Calculated properties

1. Al adatom on Al-terminated L12 Al3Lu(110), unreconstructed, termination with the lowest surface energy: r²SCAN + transition-state theory with r²SCAN vibrations (remark: this method missed its lab check on pure metals' adatoms; this ideal face wouldn't be stable in equilibrium) log10 of the defect's own diffusion coefficient in cm²/s at 300 °C (along [001]) -10.9
2. nickel monosilicide (NiSi) (space group No. 62), complex of one Ni atom on an Si site and one Si vacancy: RPBE + transition-state theory with r²SCAN vibrations (remark: the same calculation in r2SCAN missed its lab check on diffusion in compounds; its lowest form is Ni vacancy plus 2 × Ni on Si's site; a lower path may exist) log10 of the defect's own diffusion coefficient in cm²/s at 300 °C (along c) -14.8
3. Al adatom on Al-terminated D023 Al3Zr(110), unreconstructed, termination with the lowest surface energy: r²SCAN + transition-state theory with r²SCAN vibrations (remark: this method missed its lab check on pure metals' adatoms; uses lower magnetic states in which it wasn't relaxed) log10 of the defect's own diffusion coefficient in cm²/s at 300 °C (across [-110]) -12.7, log10 of the surface mass-transport diffusivity δD in cm³/s at 100 °C (across [-110], stoichiometric crystal) -30.6, log10 of the surface mass-transport diffusivity δD in cm³/s at 300 °C (across [-110], stoichiometric crystal) -22.9, log10 of the surface mass-transport diffusivity δD in cm³/s at 400 °C (across [-110], stoichiometric crystal) -20.7
4. Al monovacancy on C2/m CuAl(110) with Al termination, most stable ideal bulk termination, β = 125° cell setting: PBEsol + transition-state theory with r²SCAN vibrations (remark: the same calculation in r2SCAN missed its lab check on pure metals' adatoms; a lower form of the defect may exist; this ideal face wouldn't be stable in equilibrium; the path runs obliquely to this direction) log10 of the defect's own diffusion coefficient in cm²/s at 300 °C (across [1-10]) -6.9, log10 of the surface mass-transport diffusivity δD in cm³/s at 100 °C (across [1-10], stoichiometric crystal) -21.1, log10 of the surface mass-transport diffusivity δD in cm³/s at 300 °C (across [1-10], stoichiometric crystal) -16.9, log10 of the surface mass-transport diffusivity δD in cm³/s at 400 °C (across [1-10], stoichiometric crystal) -15.7
5. NiAl (space group Pm-3m), Ni vacancy: PBEsol + transition-state theory with r²SCAN vibrations (remark: the same calculation in r2SCAN missed its lab check on diffusion in compounds) log10 of the defect's own diffusion coefficient in cm²/s at 300 °C -23.5
6. titanium monosilicide (TiSi) (space group No. 62), complex of one Ti atom on an Si site and one Si vacancy: r²SCAN + transition-state theory with r²SCAN vibrations (remark: this method missed its lab check on diffusion in compounds; uses lower magnetic states in which it wasn't relaxed) log10 of the defect's own diffusion coefficient in cm²/s at 300 °C (along b) -16.3
7. silicon adatom on a (111)-oriented, Si/Zr-terminated surface of CrB-structure ZrSi, unreconstructed, termination with the lowest surface energy: r²SCAN + transition-state theory with r²SCAN vibrations (remark: this method missed its lab check on pure metals' adatoms; the path runs obliquely to this direction) log10 of the defect's own diffusion coefficient in cm²/s at 300 °C (across [1-10]) -9.7, log10 of the surface mass-transport diffusivity δD in cm³/s at 100 °C (across [1-10], stoichiometric crystal) -27.6, log10 of the surface mass-transport diffusivity δD in cm³/s at 300 °C (across [1-10], stoichiometric crystal) -21.3, log10 of the surface mass-transport diffusivity δD in cm³/s at 400 °C (across [1-10], stoichiometric crystal) -19.6
8. Al atom adsorbed on Al-terminated D022-Al3Hf(112), as-cleaved surface cell kept, top atoms shifted to the lowest minimum found: r²SCAN + transition-state theory with r²SCAN vibrations (remark: this method missed its lab check on pure metals' adatoms; uses lower magnetic states in which it wasn't relaxed) log10 of the defect's own diffusion coefficient in cm²/s at 300 °C (along [11-1]) -9.6, log10 of the surface mass-transport diffusivity δD in cm³/s at 100 °C (along [11-1], stoichiometric crystal) -28.9, log10 of the surface mass-transport diffusivity δD in cm³/s at 300 °C (along [11-1], stoichiometric crystal) -21.9, log10 of the surface mass-transport diffusivity δD in cm³/s at 400 °C (along [11-1], stoichiometric crystal) -19.9
9. Cu vacancy on Al-terminated D513 Cu2Al3(0001), unreconstructed surface: RPBE + transition-state theory with r²SCAN vibrations (remark: the same calculation in r2SCAN missed its lab check on pure metals' adatoms; its lowest form is Al vacancy plus Al on Cu's site; a lower path may exist; another, rearranged cut of this plane is lower; this ideal face wouldn't be stable in equilibrium) log10 of the defect's own diffusion coefficient in cm²/s at 300 °C -12.2, log10 of the surface mass-transport diffusivity δD in cm³/s at 100 °C (stoichiometric crystal) -36.4, log10 of the surface mass-transport diffusivity δD in cm³/s at 300 °C (stoichiometric crystal) -26.2, log10 of the surface mass-transport diffusivity δD in cm³/s at 400 °C (stoichiometric crystal) -23.3
10. Al2La (space group Fd-3m), Al vacancy: RPBE + transition-state theory with r²SCAN vibrations (remark: the same calculation in r2SCAN missed its lab check on diffusion in compounds) log10 of the defect's own diffusion coefficient in cm²/s at 300 °C -9.1
11. Si vacancy at the Lu-terminated LuSi(010) surface (CrB structure), unreconstructed, termination with the lowest surface energy: r²SCAN + transition-state theory with r²SCAN vibrations (remark: this method missed its lab check on pure metals' adatoms; uses lower magnetic states in which it wasn't relaxed; this ideal face wouldn't be stable in equilibrium) log10 of the defect's own diffusion coefficient in cm²/s at 300 °C (along [001]) -24.0, log10 of the surface mass-transport diffusivity δD in cm³/s at 100 °C (along [001], stoichiometric crystal) -65.0, log10 of the surface mass-transport diffusivity δD in cm³/s at 300 °C (along [001], stoichiometric crystal) -44.9, log10 of the surface mass-transport diffusivity δD in cm³/s at 400 °C (along [001], stoichiometric crystal) -39.3
12. niobium disilicide (NbSi2) (space group No. 180), niobium self-interstitial: PBEsol + transition-state theory with r²SCAN vibrations (remark: the same calculation in r2SCAN missed its lab check on diffusion in compounds) log10 of the defect's own diffusion coefficient in cm²/s at 300 °C (along c) -9.4